First-principles data

optB88-vdW//r2SCAN+rVV10 run on amorphous SiO2 surface bearing 4.1 OH groups per nm², Hf(NO3)4 adsorbed on a full inhibitor layer of acetic acid (bound by AcOH + OH* → C2H3O2* + H2O; 3.4 per nm²), in-plane cell area 1.45 nm² (remark: not checked against measurements; one patch of a glass that a learned potential made; the slab has a lower form) finished: E_ads of the molecule (negative = bound) = -1.59 eV